compound & case & method & remark & result \\
\hline
V_O + H near the GeO$_2$/Ge(001) interface & 0.4 Å into the amorphous GeO2 from interface 1 & HSE06 & one site in one model; the passivant doesn't stay bonded at the defect; this method missed its lab check & transition level above valence band of Ge (+1/-1) 0.33 eV \\
a Ge vacancy near the interface of HfO2 on Ge(001) & 1.8 Å into the Ge from interface 1, the upper (001) face of Ge against HfO2, at a site bonded to 4 Ge & HISS & one site in one model; one charge is only metastable; the defect moves or rebonds away from this site; includes a wider rearrangement of the stack; not converged with the cell's size; the same calculation in HSE06 missed its lab check & transition level above valence band of Ge (+2/+1) 1.41 eV; transition level above valence band of Ge (+2/-2) 1.17 eV \\
a Ge vacancy near the interface of SiO2 on Ge(001) & 4.9 Å into the Ge from interface 1, at a site bonded to 4 Ge & TASK & one site in one model; one charge is only metastable; a nearby site is lower; a lower state of another sort isn't counted; not converged with the cell's size; the same calculation in HSE06 missed its lab check & transition level above valence band of Ge (-3/-4) 1.05 eV \\